formula & space group & system & method & result & experiment \\
\hline
3C-AlN & - & 3 GPa & DFT (PBE) & density 3.238 g/cm³; mean distance to the nearest neighbour 1.897 Å; shortest distance from Al to another atom 1.897 Å & AlN (hexagonal, P63mc) at ambient pressure: density = 3.26 g/cm³ (theoretical) \\
SnZr$_2$WS$_8$ & #6 & 4 GPa & DFT-LDA & density of states within about 0.4 eV of the Fermi level 0.254 states/eV per atom & - \\